{"formula": "WNb4C2N3", "sg": "P-6m2", "xc": "r2SCAN+SOC", "calculated bandgap [eV]": 0.0}
{"formula": "gamma′-Co3Ta", "xc": "GGA-PBEsol", "average DOS within approximately ±0.4 eV of the Fermi level [states/eV per atom]": 1.075}
{"formula": "GeSbSe3", "sg": "R-3", "xc": "r2SCAN+D3(BJ)", "crystallographic density D_x [g/cm3]": 5.345, "mean distance to the closest neighbouring atom [Å]": 2.478, "lattice parameter a [Å]": 6.771, "length of lattice vector c [Å]": 20.25, "mean Sb–neighbor distance (6 nearest neighbors) [Å]": 2.915}
{"formula": "RhTeS2", "sg": "C2/m", "case": "under biaxial strain of +1.6% in the (001) plane", "xc": "N12", "average DOS within approximately ±0.2 eV of the Fermi level [states/eV per atom]": 0.323, "average Fermi velocity [10⁵ m/s]": 5.653, "strain energy [meV per atom]": 5.006, "⟨σ_∥⟩ (tension positive) [GPa]": 2.571}
{"formula": "HfCaSiO5", "sg": "C2/c", "xc": "r²SCAN", "calculated lowest direct bandgap [eV]": 5.602}
{"formula": "SnCa4P", "sg": "P4/mmm", "xc": "GGA-PBEsol", "resistivity–mean free path product in the basal plane [10⁻¹⁶ Ω m²]": 37.95, "(ρλ)_c [10⁻¹⁶ Ω m²]": 27.23, "Hill-averaged Poisson ratio": 0.261, "longitudinal wave velocity of the polycrystalline aggregate [km s⁻¹]": 4.920, "aggregate shear-wave velocity V_S [km s⁻¹]": 2.799, "θ_D^el [K]": 298.1}
{"formula": "CrB-type TaB", "xc": "GGA-PBEsol", "lowest ω_opt(Γ) (< 0 if imaginary) [cm-1]": 171.3}
{"formula": "Al5P2Sb3", "sg": "C2", "xc": "GGA-PBEsol", "remark": "doubtful", "static k value": 13}
{"formula": "ordered Sr0.5Ca0.5S", "sg": "R-3m", "case": "under biaxial strain of +3% in the (10-10) plane", "xc": "HSE06+BSE", "lowest direct exciton binding energy [eV]": 0.399, "lowest dipole-allowed exciton energy [eV]": 3.623, "n(589 nm) with excitonic effects": 2.346}
{"formula": "InAgAt4", "sg": "I-4", "case": "under biaxial strain of -1.6% in the (001) plane", "xc": "GGA-PBEsol", "lowest ω_opt(Γ) (< 0 if imaginary) [cm-1]": 19.94}
{"formula": "ordered Cd0.5Hg0.25Zn0.25Te", "sg": "Pm", "xc": "HSE", "electron effective mass m* [m_e]": 0.08}
{"formula": "IrIn", "sg": "Pm-3m", "xc": "GGA-PBEsol", "average DOS within approximately ±0.4 eV of the Fermi level [states/eV per atom]": 0.536, "maximum zone-centre vibrational frequency of the computational cell [cm-1]": 198.4}